compound; symmetry; theory; remark; result
BaPdP; I41md; MACE-MPA-0 (machine-learned potential); -; lowest ω_opt(Γ) (< 0 if imaginary) 67.70 1/cm
Al1 Fe5 Mn2; I4/mmm, #139; MACE-MPA-0 (machine-learned potential); -; lowest ω_opt(Γ) (< 0 if imaginary) 137.6 1/cm
MoRu2Al; P4/mmm; PBEsol; -; lowest ω_opt(Γ) (< 0 if imaginary) 176.1 1/cm
Br3 Hg1 Rb1; C2/m, #12; PBEsol; -; "lowest ω_opt(Γ) (< 0 if imaginary) 13.50 1/cm; average high-frequency dielectric constant 3.526; isotropically averaged refractive index n(λ → ∞) 1.878"
Co1 Fe2 Mn1; P-6m2, #187; r2SCAN; doubtful; lowest ω_opt(Γ) (< 0 if imaginary) -274.6 1/cm
Ag1 Cu8; R-3, #148; PBEsol; -; lowest ω_opt(Γ) (< 0 if imaginary) 90.24 1/cm
Mo3 Nb1; Fm-3m, #225; PBEsol; -; lowest ω_opt(Γ) (< 0 if imaginary) 217.2 1/cm
C1 N3 Ta4; P-6m2, #187; PET-MAD-S 1.6 (machine-learned potential); -; lowest ω_opt(Γ) (< 0 if imaginary) 89.50 1/cm
Ge3 Si2 Sn1; Cmc21, #36; SevenNet-0 (machine-learned potential); -; lowest ω_opt(Γ) (< 0 if imaginary) 42.68 1/cm
Ba2 Cu3 O2 Se2; I4/mmm, #139; PBEsol; -; lowest ω_opt(Γ) (< 0 if imaginary) 52.45 1/cm
In2 Sb4 Sn1 Zn1; I-42m, #121; PBEsol; -; lowest ω_opt(Γ) (< 0 if imaginary) 38.25 1/cm
Al1 Si1 Ta4; I422, #97; PBEsol; -; lowest ω_opt(Γ) (< 0 if imaginary) 98.27 1/cm
Ga1 Rh1 Ru1 Ta1; I-4m2, #119; PBEsol; -; lowest ω_opt(Γ) (< 0 if imaginary) 127.5 1/cm
C1 Ge2 Mo2 Y2; C2/m, #12; PBEsol; -; lowest ω_opt(Γ) (< 0 if imaginary) 122.9 1/cm
F4 Li1 V1; Cmmm, #65; WC; -; lowest ω_opt(Γ) (< 0 if imaginary) 90.29 1/cm
FePt2Au; R-3m; PET-OMat-S (machine-learned potential); -; lowest ω_opt(Γ) (< 0 if imaginary) 41.73 1/cm
Ca2 Zn3; P4/mbm, #127; SevenNet-0 (machine-learned potential); doubtful: it relaxed to a cell whose proportions differ from the given one's by over 8%; lowest ω_opt(Γ) (< 0 if imaginary) 38.42 1/cm
Ca1 Mg5 P4; P-3m1, #164; PET-MAD-S 1.6+D3(BJ) (machine-learned potential); -; lowest ω_opt(Γ) (< 0 if imaginary) 94.52 1/cm
Bi1 Cu1 O3; P21/c, #14; PBEsol; -; lowest ω_opt(Γ) (< 0 if imaginary) 40.10 1/cm
Al2 Cu2 Pt1; P3m1, #156; MACE-MPA-0 (machine-learned potential); -; lowest ω_opt(Γ) (< 0 if imaginary) 91.21 1/cm
Ag2 Be1 I4; I-42m, #121; SevenNet-0 (machine-learned potential); -; lowest ω_opt(Γ) (< 0 if imaginary) 24.88 1/cm
Hf4GeC2Bi; P-6m2; PET-OMAD-S (machine-learned potential); -; lowest ω_opt(Γ) (< 0 if imaginary) 50.35 1/cm
Fe4CoPt3; I4/mmm; PBEsol; -; lowest ω_opt(Γ) (< 0 if imaginary) 86.24 1/cm
Au1 Cu1 Sn2; P-3m1, #164; PET-OMAD-S (machine-learned potential); -; lowest ω_opt(Γ) (< 0 if imaginary) 34.96 1/cm